crystal	symmetry	system	method	remark	result	measured
NdPd2Sn2	I4/mmm	-	mBEEF	-	density of states within about 0.2 eV of the Fermi energy 1.509 states/eV per atom; spin polarization around the Fermi energy 61.89 %; largest atomic spin magnetic moment 3.109 μB	-
Ba2PbTe3	P-3m1	(0001) biaxial strain, ε_∥ = +2%, ε_⊥ = 0	PBE0-1/3	-	theoretical smallest direct gap 3.242 eV	-
CdZn4S2Se3	Imm2	-	DFT-LDA	-	theoretical electronic band gap 0.99 eV	-
Ag2MnSeO6	R3	parallel spin alignment	MVS	-	theoretical electronic band gap 0.82 eV	-
beta-Cr2N	-	-	r²SCAN	-	formation energy -0.25 eV/atom	formation enthalpy = -125.52 kJ/mol (298 K)
Rb2MgCl2Br2	I4/mmm	-	GGA-PBEsol	-	B_0 21 GPa	-
ordered Ga0.5Al0.5P0.75Sb0.25	R3m	-	HSE	-	theoretical electronic band gap 0.83 eV	-
KAu2PO4	I-42m	-	MVS	doubtful: so small a gap may close between the k-points	E_onset (α = 10 μm⁻¹) 3.351 eV; 589 nm reflectivity 12.86 %; refractive index at a wavelength of 589 nm 2.105; extinction coefficient at 589 nm 0.144; refractive index at a wavelength of 193 nm 1.968; extinction coefficient at 193 nm 0.568	-
Pb3HgS4	P1	-	Hartree-Fock	-	theoretical smallest direct gap 6.062 eV	-
K2AuCuSe2	C2/m	biaxially strained by +0.75% in the (010) plane	HSE	-	d_max from K to its first coordination shell 3.660 Å; strain along the (010) plane normal -0.491 %	-
MnPt2	C2/m	-	PBEsol+DMFT	-	largest long-lived d-shell local moment in the paramagnetic state 3.929 μB; maximum instantaneous local moment of a d shell 4.035 μB	-
C4H12CuN2O4	P21/c	under 2 GPa pressure	r2SCAN+D3(BJ)	doubtful: two programs disagree under rVV10	electron effective mass m* 4.34 m_0	-